First-principles data

r2SCAN+rVV10 gives monoclinic ordered CaSe0.75S0.25 (P2/c) an electron effective mass m_e* at 8° to [10−1] of 0.40 m0 and an electron effective mass perpendicular to that direction of 0.41 m0.

r2SCAN+rVV10 predicts that hexagonal NaSnSb (P63mc) has a reflectance at a wavelength of 450 nm of 51 %, a reflectance at a wavelength of 550 nm of 47 %, a reflectance at a wavelength of 633 nm of 45 % and a reflectance at a wavelength of 650 nm of 45 %.

r2SCAN meta-GGA predicts that orthorhombic SrPdZn2In (Imm2) (remark: metallic, and in good metals electrons carry most of the heat) has an electronic thermal conductivity κ_e at 300 K estimated using the Wiedemann-Franz law of 32 W/m·K, a bulk/shear modulus ratio of 3.30, a longitudinal elastic wave velocity (v_l) of 3.57 km s⁻¹, a transverse elastic wave velocity v_t of 1.66 km s⁻¹, an average sound speed v_avg of 1.87 km s⁻¹, a Θ_D of 199 K and a minimum lattice thermal conductivity κ_min of 0.49 W/m·K.

r2SCAN+U predicts that thulium nickelate perovskite (P21/c) has a C46 of 0.6 GPa.